{"compound": "tetragonal LaIr2GeP", "space_group": "P4/nmm, tetragonal", "system": "neutral P vacancy defect, 30-atom supercell, elemental reference states", "method": "PET-OMat-S (machine-learned potential)", "defect formation energy [eV]": 2.94}